Simulation summary

short-circuited W/o-Hf₀.₅Zr₀.₅O₂/W heterostructure (polar Pca2_1 phase, all layers (001)-oriented), 8 cation planes thick, ordered alloy, bcc W strained to fit the film, abrupt single-domain model, polarization counted from cubic fluorite, at the interface that the polarization points away from by r2SCAN+rVV10 (remark: not checked against measurements; the electrode is strained by up to 5.2%) => areal density of Zr(film)–W(electrode) contacts 7.6 per nm², closest Zr(film)···W(electrode) contact 3.04 Å, mean separation of film Zr and electrode W atoms in contact across the interface 3.28 Å